Task: estimate the rVV10 result for Bi4P2S3 [P-3m1] (on the lattice of Bi4As2S3).
Answer: computed smallest direct gap 0.624 eV

Q: What does HSE06 give for In3Al2GaSb6 [#157] (biaxial ε_∥ = +0.75%, (0001) plane)?
A: The computed smallest direct gap is 0.708 eV, the energy relative to the unstrained cell is 1.226 meV/atom and the mean in-plane stress, positive in tension is 0.809 GPa.

Q: What does HISS give for InAl3Sb3As [#156]?
A: The computed smallest direct gap is 0.620 eV.

Task: estimate the evGW0@r²SCAN result for CaZn2PI3 [#6].
Answer: computed smallest direct gap 4.158 eV

Task: estimate the HSE06 result for LaAgOSe [#129] (uniaxial strain ε = +1% along [001]).
Answer: computed smallest direct gap 2.155 eV, energy relative to the unstrained cell 0.394 meV/atom and uniaxial stress, positive in tension 0.636 GPa

Q: What does HSE06 give for SnGeSi4 [#119] (biaxial ε_∥ = -0.75%, (001) plane)?
A: The computed smallest direct gap is 0.887 eV.

Task: estimate the PBEsol+SOC result for Cu3TaS3Se [#160] (fixed Cu3VS3Se cell).
Answer: computed smallest direct gap 2.098 eV

Task: estimate the PBEsol+D3(BJ) result for 6H-carborundum (pressurized to 7.5 GPa).
Answer: computed smallest direct gap 3.097 eV
In experiments on SiC (cubic, F-43m) at ambient pressure, the smallest direct gap is 6.0 eV (300 K).

Q: What does mTASK give for Rb2LaBiTe4 [P2/m] (on the lattice of Cs2LaBiTe4)?
A: The computed smallest direct gap is 2.564 eV.

Q: What does r2SCAN give for aluminium orthovanadate (AlVO4) [#216] (biaxial ε_∥ = -1%, (001) plane)?
A: The computed smallest direct gap is 3.949 eV.

Task: estimate the HSE06 result for LaAlTa2O8 [#44].
Answer: computed smallest direct gap 4.734 eV

Task: estimate the HSE06 result for BeCd2STe2 [#8].
Answer: computed smallest direct gap 1.906 eV

Task: estimate the DD-RSH-CAM result for Ti2Rh2AsP [#115] (fixed Zr2Rh2AsP cell).
Answer: computed smallest direct gap 1.393 eV

Q: What does HSE06 give for In3Al2AsSb4 [#160] (biaxial ε_∥ = -2%, (10-10) plane)?
A: The computed smallest direct gap is 0.232 eV.

Q: What does HSE06 give for BaCa2Br6 [#162] (uniaxial strain ε = -1.2% along [0001])?
A: The computed smallest direct gap is 5.872 eV, the energy relative to the unstrained cell is 0.219 meV/atom and the uniaxial stress, positive in tension is -0.155 GPa.

Q: What does PBEsol give for LiNbO3-type ZnGeO3 [R3c] (-1% uniaxial strain along [11-20])?
A: The computed smallest direct gap is 1.674 eV.